{"compound": "ZnCd2O3", "space_group": "Cc", "method": "DFT-HSE06", "computed energy gap [eV]": 1.28}
{"compound": "Cs2GeCl5I", "space_group": "I4mm", "method": "DFT-HSE06", "computed energy gap [eV]": 2.20}
{"compound": "C2HgN2S2", "space_group": "P21/c", "method": "HSE12s", "computed energy gap [eV]": 3.60}
{"compound": "cadmium nitride", "space_group": "C2/m", "system": "with the lattice vectors of Ca3N2", "method": "DFT-HSE06", "computed energy gap [eV]": 0.00}
{"compound": "CaBr3", "space_group": "P-1", "system": "with the lattice vectors of SrBr3", "method": "evGW0@PBEsol", "computed energy gap [eV]": 4.02}
{"compound": "CoCu8", "space_group": "I4/mmm", "system": "with the lattice vectors of CoNi8", "method": "DFT-r2SCAN", "computed energy gap [eV]": 0.00}
{"compound": "Sc3TiCu4", "space_group": "P4/mmm", "method": "DFT-HSE06", "computed energy gap [eV]": 0.00}
{"compound": "8H-ZnS", "space_group": "P63mc", "system": "+0.8% biaxial strain in the (11-20) plane", "method": "DD-RSH-CAM", "computed energy gap [eV]": 3.97, "experiment": "unstrained ZnS (8H, P63mc): band gap = 3.83 eV"}
{"compound": "BaPdAlIn", "space_group": "R3m", "system": "with the lattice vectors of BaPdZnIn", "method": "DFT-HSE06", "computed energy gap [eV]": 0.00}
{"compound": "SnBi4Se7", "space_group": "P-3m1", "method": "DFT-PBEsol", "computed energy gap [eV]": 0.28}
{"compound": "magnesia", "space_group": "Fm-3m", "system": "shear strain of +4.5% between the [001] and [110] directions", "method": "DSH", "computed energy gap [eV]": 8.28, "experiment": "unstrained MgO (Fm-3m): band gap = 7.7 eV (direct, optical)"}
{"compound": "LuTi2Al2Ga2", "space_group": "Imm2", "method": "DFT-HSE06", "computed energy gap [eV]": 0.00}
{"compound": "Li4SrAs2", "space_group": "R-3m", "system": "on the lattice of Li4SrP2", "method": "DFT-HSE06", "computed energy gap [eV]": 1.37}
{"compound": "SrMgIrGa", "space_group": "R3m", "system": "with the lattice vectors of SrMgNiGa", "method": "DFT-HSE06", "computed energy gap [eV]": 0.00}
{"compound": "MgZrZn", "space_group": "P4/nmm", "system": "+3.6% biaxial strain in the (001) plane, other dimensions held", "method": "DFT-r2SCAN", "computed energy gap [eV]": 0.00}
{"compound": "Nb3HfCN3", "space_group": "P4mm", "method": "DFT-PBEsol", "computed energy gap [eV]": 0.00}
{"compound": "In3Ga2AlN6", "space_group": "P3m1", "method": "r2SCAN+SOC", "computed energy gap [eV]": 0.57}
{"compound": "HfGe3O8", "space_group": "Pm", "method": "DFT-HSE06", "computed energy gap [eV]": 4.87}
{"compound": "hexagonal close-packed strontium", "method": "DFT-HSE06", "computed energy gap [eV]": 0.00, "experiment": "Sr (fcc, Fm-3m): band gap = 0 eV (a metal, no gap)"}
{"compound": "YGaN2", "space_group": "P-4m2", "system": "uniaxial strain ∥ [100]: -0.5%", "method": "DFT-HSE06", "computed energy gap [eV]": 1.61}
{"compound": "ordered GeS0.5Te0.5", "space_group": "Pmn21", "method": "DFT-HSE06", "computed energy gap [eV]": 0.80}
{"compound": "Ti4MoCu3", "space_group": "P4mm", "method": "DFT-HSE06", "computed energy gap [eV]": 0.00}
{"compound": "GaAl2P3", "space_group": "Imm2", "system": "+1% equibiaxial strain in (001)", "method": "DFT-HSE06", "computed energy gap [eV]": 2.17}
{"compound": "Rb4Au4Se2TeS", "space_group": "Imm2", "method": "HISS", "computed energy gap [eV]": 2.92}